Simulation summary

transition-state theory on ωB97M(2)//PBE0-D3(BJ) with Lindemann falloff run on gas-phase reaction Al(C2H5)2I → AlH(C2H5)I + C2H4 (remark: the same calculation in ωB97M-V missed its lab check on main-group rates) finished: log10 of the rate constant in s⁻¹ at 300 °C in 100 Pa of N2 = -0.3
rev-vdW-DF2//r²SCAN+rVV10 run on hydroxylated m-HfO2(001) with 7.6 bridging OH groups per nm², reaction O-Hf(C5H5)(NMe2)2* + H2O → O-Hf(C5H5)(NMe2)(OH)* + HNMe2 (co-reactant's ligand exchange; following O-H* + HfCp(NMe2)3 → O-Hf(C5H5)(NMe2)2* + HNMe2; the grafted Hf is bonded to two O and one OH of the surface), surface supercell of 1.06 nm² (remark: r2SCAN+rVV10 missed its lab check on barriers; a higher saddle may lie on the way; the barrier may be largely the molecule's release from another site) finished: Ea from the adsorbed state = 0.87 eV, ΔE‡ measured from the infinitely separated reactants = 0.05 eV, Ea,rev (from adsorbed products) = 1.19 eV, overall activation energy, largest rise from any state to a later one, with desorption included = 0.87 eV